DFT results

We ran PBEsol on Mg2HfZrN4 (P2/m) and found that its lowest optical phonon at the zone centre (negative if imaginary) is 110.9 cm⁻¹.
We ran MACE-MPA-0 (machine-learned potential) on TaIr2 (P2/m) and found that its volume is 15.4 Å³/atom.
We ran r2SCAN on Cd2SeTe (I-42d) and found that its energy of formation is -0.66 eV/atom.
When Co2PdPt5 (I4/mmm) (-1.2% uniaxial strain along [001]) is calculated with EAM (force field), the lowest optical phonon at the zone centre (negative if imaginary) is 69.12 cm⁻¹.
We ran HSE06+D3(BJ) on ZrSn2Se6 (C2/m) and found that its theoretical smallest direct gap is 1.021 eV.
We ran HSE06+BSE on KBa2ReO6 (Fm-3m) and found that its binding energy of the lowest direct exciton is 1.442 eV and its energy of the lowest bright exciton is 2.381 eV.
When BaCuPF (P4/nmm) is calculated with r2SCAN, the density of states within about 0.2 eV of the Fermi level is 0.338 states/eV per atom.
We ran PET-OMat-S (machine-learned potential) on Na2AlInH8 (Amm2) and found that its transverse speed of sound in a polycrystal is 1.775 km/s and its elastic Debye temperature is 241.4 K.
When ScAu2Sb (P4/mmm) is calculated with OFR2, the density of states within about 0.2 eV of the Fermi level is 0.389 states/eV per atom and the mean Fermi velocity is 5.948 10⁵ m/s.
When AgTlSSe (I212121) is calculated with HSE06, the volume is 27.4 Å³/atom.
When LuOH (R-3m) is calculated with r2SCAN+D3(BJ), the static permittivity is 14.1.
We ran r2SCAN on CuSi2P3 (Imm2) and found that its volume is 17.9 Å³/atom.